Computed values

tetragonal BaNbAs (P4/nmm, no. 129) by r2SCAN+rVV10 -> unscreened plasma energy of free electrons 2.36 eV, least unscreened plasma energy over polarisations 1.03 eV, lowest plasmon 11.27 eV, sunlight absorbed by an opaque piece 59 %, daylight through a 10 nm film 37 %, width of hyperbolic range 0.00 eV
rhombohedral BaZn3Sb3 (R-3, no. 148) by r2SCAN+rVV10 -> unscreened plasma energy of free electrons 2.41 eV, least unscreened plasma energy over polarisations 1.39 eV, lowest plasmon 12.05 eV, sunlight absorbed by an opaque piece 62 %, daylight through a 10 nm film 42 %, width of hyperbolic range 0.00 eV
hexagonal Ca3CuGa3Si2 (P-62m, no. 189) by r²SCAN -> unscreened plasma energy of free electrons 3.23 eV, least unscreened plasma energy over polarisations 3.13 eV, lowest plasmon 13.92 eV, sunlight absorbed by an opaque piece 42 %, daylight through a 10 nm film 15 %, width of hyperbolic range 0.00 eV
tetragonal Zr2Ti5Ni2Al (P4/mbm, no. 127) by r²SCAN -> unscreened plasma energy of free electrons 2.91 eV, least unscreened plasma energy over polarisations 1.60 eV, lowest plasmon 15.94 eV, plasmonic quality −ε1/ε2 at 633 nm 0.04, sunlight absorbed by an opaque piece 40 %, daylight through a 10 nm film 20 %
cubic Ca3Cu4Al4 (I-43m, no. 217) by r²SCAN -> unscreened plasma energy of free electrons 2.96 eV, lowest plasmon 11.67 eV, plasmonic quality −ε1/ε2 at 633 nm 0.45, sunlight absorbed by an opaque piece 38 %, daylight through a 10 nm film 24 %, mean interband ε2 from 800 to 2500 nm 40
Ca2MgPd4Sn3 (P-4m2) by r²SCAN -> unscreened plasma energy of free electrons 4.94 eV, least unscreened plasma energy over polarisations 4.24 eV, lowest plasmon 11.61 eV, plasmonic quality −ε1/ε2 at 633 nm 1.2, sunlight absorbed by an opaque piece 32 %, daylight through a 10 nm film 49 %
La2RhPd3Sn2 (P3m1) by r²SCAN -> unscreened plasma energy of free electrons 4.63 eV, least unscreened plasma energy over polarisations 2.83 eV, lowest plasmon 11.69 eV, plasmonic quality −ε1/ε2 at 633 nm 0.10, sunlight absorbed by an opaque piece 44 %, daylight through a 10 nm film 41 %
Ir3Sn2Ge2 (C2/m) by r²SCAN -> unscreened plasma energy of free electrons 4.49 eV, least unscreened plasma energy over polarisations 3.09 eV, lowest plasmon 18.17 eV, sunlight absorbed by an opaque piece 43 %, daylight through a 10 nm film 29 %, width of hyperbolic range 0.00 eV